When a sheet of InGaSe2 is calculated with PBEsol, the CBM effective mass is 0.15 m_0.

When HfSn3S2Se6 in P3m1 (+1.6% biaxial strain in the (0001) plane) is calculated with LDA, the CBM effective mass is 0.40 m_0.

When O8 Si2 Sn1 Ti1 in Pmmm is calculated with r2SCAN, the CBM effective mass is 0.98 m_0.

When Cd4 Mn2 Se3 Te3 in Pm is calculated with r2SCAN, the CBM effective mass is 0.08 m_0.

When Hf1 O8 Ti2 Zr1 in Imm2 is calculated with PBEsol, the CBM effective mass is 1.18 m_0.

We ran rVV10 on Mo3 Se2 Te6 W1 in P3m1 (-2.4% biaxial strain in the (0001) plane) and found that its CBM effective mass is 0.71 m_0.

We ran PBEsol on Ge1 O4 Si1 in C2221 (+2% uniaxial strain along [001]) and found that its CBM effective mass is 0.53 m_0.

We ran PBEsol on Mg1 O4 Zn3 in P3m1 (+0.5% biaxial strain in the (11-20) plane) and found that its CBM effective mass is 0.19 m_0.

When Ge1 O8 Si1 Ti2 in C2/m is calculated with r2SCAN, the CBM effective mass is 0.74 m_0.

When Ge1 O8 Si3 in C2 (-0.5% uniaxial strain along [010]) is calculated with PBEsol, the CBM effective mass is 0.59 m_0.

When LiScF4 in R-3m is calculated with r2SCAN (remark: doubtful), the CBM effective mass is 7.87 m_0.

We ran PBE on Hf3 O8 Zr1 in P2/m (remark: doubtful) and found that its CBM effective mass is 0.97 m_0.

When GeTeO4 in Cmmm (at 20 GPa) is calculated with PBE, the CBM effective mass is 0.81 m_0.

When GeSi5N8 in R-3m (at 3 GPa) is calculated with AM05, the CBM effective mass is 0.33 m_0.

We ran GLLB-SC on F3 P1 Y2 in Cmmm (at 6 GPa) and found that its CBM effective mass is 0.99 m_0.

We ran PBEsol+D3(BJ) on Cl1 Mg2 P1 in R3m (remark: doubtful: the gap is so narrow that the bands may be inverted) and found that its CBM effective mass is 0.16 m_0.

When Mg4 O8 Si1 Sn1 in F-43m (-1.5% biaxial strain in the (001) plane) is calculated with PBE+D3(BJ), the CBM effective mass is 0.33 m_0.

We ran PBE on Mo1 O12 Te3 in P4/m (remark: doubtful) and found that its CBM effective mass is 0.66 m_0.

We ran PBEsol on Pb2 S3 Se1 Zn2 in P3m1 and found that its CBM effective mass is 0.63 m_0.

We ran LDA on Al1 Ga1 In2 O6 in Cm and found that its CBM effective mass is 0.23 m_0.

We ran LDA on I6 Pb2 Sn1 in P3m1 (+4.5% biaxial strain in the (0001) plane) and found that its CBM effective mass is 0.38 m_0.

When SnZnO2 in P21/m is calculated with PBE+D3(BJ), the CBM effective mass is 0.40 m_0.

We ran LDA on Ga2 S2 Te1 in I41md (+1.2% biaxial strain in the (001) plane) and found that its CBM effective mass is 0.39 m_0.

When a sheet of Bi5 Sb1 Se1 Te8 is calculated with PBEsol, the CBM effective mass is 0.09 m_0.

When alpha-Si3N4 in P31c is calculated with GFN1-xTB (tight binding), the CBM effective mass is 0.88 m_0. Measurements on Si3N4 (amorphous) find an electron mass of 0.5 m_e (film, approximate value).

When Lu1 O3 Sb1 in R-3 is calculated with r2SCAN, the CBM effective mass is 0.65 m_0.

When Mg1 Te2 Zn1 in P-4m2 (+2.4% biaxial strain in the (110) plane) is calculated with PBE+D3(BJ), the CBM effective mass is 0.12 m_0.

We ran PBE on O5 Sn1 W1 in Pmn21 (+1.5% uniaxial strain along [100]) and found that its CBM effective mass is 0.70 m_0.

We ran PBE on S1 Te1 Zn2 in P-4m2 (-0.75% biaxial strain in the (110) plane) and found that its CBM effective mass is 0.12 m_0.

When Li7 Na1 O4 in Cm is calculated with revTPSS, the CBM effective mass is 0.61 m_0.

When Mg3 O5 Zn2 in C2/m (+1.6% biaxial strain in the (001) plane) is calculated with PBE+D4, the CBM effective mass is 0.26 m_0.

When thortveitite (Sc2Si2O7) in C2/m is calculated with PBE, the CBM effective mass is 2.07 m_0.